{"formula": "ordered Ge1.5Si1.5C", "sg": "Pmm2, no. 25", "case": "under 6 GPa pressure", "xc": "DFT (r2SCAN)", "DOS within ~0.2 eV of EF [states/eV per atom]": 0.028}
{"formula": "B2Al4N5As", "sg": "P3m1, no. 156", "xc": "DFT (r2SCAN)", "lowest optical phonon frequency at Γ (imaginary shown as negative) [cm^-1]": 48.52}
{"formula": "SrCaNi2Zn", "sg": "Imm2", "xc": "DFT (PBEsol)", "remark": "without LO-TO splitting", "highest-frequency Γ mode without LO–TO splitting [cm^-1]": 214}
{"formula": "GaAl6As5Sb2", "sg": "R3m", "xc": "PBE0+SOC", "computed energy band gap [eV]": 1.38}